DFT results

At the HSE06 hybrid DFT level, tetragonal SrLaAlGeO6 in #131 shows a theoretical least direct gap of 5.18 eV and a theoretical band gap with spin-orbit coupling of 5.17 eV.
At the HSE06 hybrid DFT level, GaRhSe3 in R3m shows a theoretical least direct gap of 1.72 eV.
At the HSE06+D3 level, Ca2In(OH)S3 in R-3m shows a theoretical least direct gap of 3.21 eV, a theoretical band gap with spin-orbit coupling of 3.05 eV, a density of 3.50 g/cm³ and an energy above competing phases of 45 meV/atom.
At the HSE06 hybrid DFT level, SrO2 in C2/c shows a theoretical least direct gap of 5.44 eV, a density of 4.37 g/cm³ and an energy above competing phases of -86 meV/atom. Measurements on SrO2 (tetragonal, I4/mmm) find a density of 4.78 g/cm³ (298 K).